DFT results

With HSE06, we obtain for Nb2InYO8 (space group P2, no. 3) (remark: doubtful: it includes the strain energy of another functional's geometry) a formation energy referenced to the P2/c phases of InNbO4 and YNbO4 of 19.02 meV/atom.